DFT results

tetragonal La2YSb2 in P4/mbm by r²SCAN+rVV10 → volume per atom 31 Å3/atom
Fr2PdSe2 in Immm by r²SCAN+rVV10 → electron effective mass for density of states calculations 3.2 m_0, NC (300 K) 1.4e+20 cm^-3, CB1–CB2 separation 2.00 eV, hole effective mass 0.98 m_0, hole DOS mass mdh 0.97 m_0, valence-band effective DOS at room temperature 2.4e+19 cm^-3